Computed values

crystal & symmetry & system & method & remark & result \\
\hline
CdI2-type MgI2 & P-3m1 & sheet, 3 layers & PBE+D3 & - & theoretical band gap 3.61 eV \\
Mn2Fe2Ni3Pt9 & I4/mmm & - & PBE & - & formation energy -0.27 eV per atom \\
FeCr2S4 (iron chromium sulfide) & I4_1/amd & Co replacing Cr (Co(Cr)), 1 in every 8 substituted & r²SCAN & doubtful: it includes the strain energy of another functional's geometry & substitution energy 1.60 eV \\
(110)-oriented zinc-blende ZnO surface & - & 6.5-Å-thick slab & PBEsol+U & doubtful: it includes the strain energy of another functional's geometry & surface energy 1.07 J/m² \\
PdNiSi2 & Pmc21 & (010) surface, 17.5 Å film & PBEsol & - & density of states within about 0.2 eV of the Fermi level 0.407 states/eV per atom \\
Zr3GeO8 & I-42m & neutral O vacancy (V(O)) (3-fold site), 24-atom simulation cell, with respect to the elemental phases & r²SCAN & doubtful: it includes the strain energy of another functional's geometry & formation energy 6.54 eV \\
full-Heusler Co2CrSi & - & Fe replacing Cr (Fe(Cr)), 1 in every 8 substituted & PBEsol & - & density of states within about 0.4 eV of the Fermi level 0.708 states/eV per atom; spin polarisation near the Fermi level 52.46 %; net spin moment of the cell 33.99 μB; largest spin moment on one atom 2.808 μB \\
VO2 (vanadium dioxide) & Pnma & P replacing O (P(O)) (2-fold site), 1 in every 16 substituted & LDA+U & - & net spin moment of the cell 7 μB; largest spin moment on one atom 1.068 μB \\
Bi2Sb2Se3Te3 & Cm & neutral Sb vacancy (V(Sb)) (site 2 of 2), 30 atoms per supercell & PBE+D3 & doubtful & net spin moment of the cell 0.000 μB; largest spin moment on one atom 0.000 μB \\
(010)-oriented ZnSiS3 surface & Cc & 5.6-Å-thick slab & PBEsol & - & ionization potential 6.36 eV \\
(11-20)-oriented w-boron nitride surface & P6_3mc & 7.6-Å-thick slab & HSE06@PBE & - & ionization potential 7.53 eV \\
HfSiN2O & Cm & - & PBE & - & volume 14.5 Å³ per atom \\
InAlO3 & R3c & - & PBEsol+D3 & - & hole mass (harmonic mean over directions) 2.715 m_e; energy of mixing from In2O3 and Al2O3 in the R-3c structure 35.19 meV/atom \\
(001)-oriented Ni4LuP2 surface & P4_2/mnm & 7.1-Å-thick slab & PBE & - & density of states within about 0.2 eV of the Fermi level 0.867 states/eV per atom \\
Sr4H7F & P-43m & - & PBE+D3(BJ) & - & volume 16.4 Å³ per atom \\
Bi4Se3Te3 & Cm & neutral Se vacancy (site 1 of 3), 30-atom cell, from the pure elements & PET-MAD-S 1.6+D3(BJ) (machine-learned potential) & - & formation energy 2.24 eV \\